DFT results

zinc sulphide [P63mc], (0001) plane strained biaxially by +1%
functional: GGA-PBEsol
total energy per atom referenced to zero strain: 1.883 meV/atom
avg. in-plane stress (+ = tension): 1.553 GPa

PtSSe [C2/m], (100) plane strained biaxially by +1.2%
functional: PET-OMat-S+D3(BJ) (machine-learned potential)
total energy per atom referenced to zero strain: 3.551 meV/atom
avg. in-plane stress (+ = tension): 2.218 GPa

Zn2SnSiN4 [I-4], (001) plane strained biaxially by -2%
functional: GGA-PBEsol
total energy per atom referenced to zero strain: 6.571 meV/atom
avg. in-plane stress (+ = tension): -4.602 GPa

AgAlSiSe4 [I-4], under uniaxial strain of -1% in the [001] direction
functional: MS-B86bl
total energy per atom referenced to zero strain: 0.224 meV/atom
tension-positive uniaxial stress: -0.260 GPa

cesium hexafluoroiodate(V) [R-3], (10-10) plane strained biaxially by +1%
functional: GGA-PBEsol
total energy per atom referenced to zero strain: 0.242 meV/atom
avg. in-plane stress (+ = tension): 0.203 GPa

Ca2MgN2 [C2/m], +1% biaxial strain in the (001) plane, other dimensions held
functional: LDA
total energy per atom referenced to zero strain: 1.921 meV/atom
avg. in-plane stress (+ = tension): 1.800 GPa

Ga2PAs [P3m1], +1% biaxial strain in the (0001) plane, other dimensions held
functional: GGA-PBEsol
total energy per atom referenced to zero strain: 2.086 meV/atom
avg. in-plane stress (+ = tension): 1.859 GPa

Ca4AsP11 [P1], (100) plane strained biaxially by -2%
functional: r²SCAN
total energy per atom referenced to zero strain: 4.304 meV/atom
avg. in-plane stress (+ = tension): -1.548 GPa